Compound & Case & Functional & Remark & Solution energy (taking up bixbyite Sc2O3 and giving off monoclinic HfO2) [eV per Sc] & Dopant-induced shift in the vacuum-level step ΔE_vac (dopant side minus far side) [eV] \\
\hline
isolated slab with 6 metal-atom layers built from bulk P21/c HfO2 in the (-111) orientation & bare, doped with 2 Sc for Hf and 1 O vacancy per 44 Å² cell, dopants in the outermost cation layer & r2SCAN on r2SCAN+rVV10 geometries & not checked against measurements & 0.044 & -0.84 \\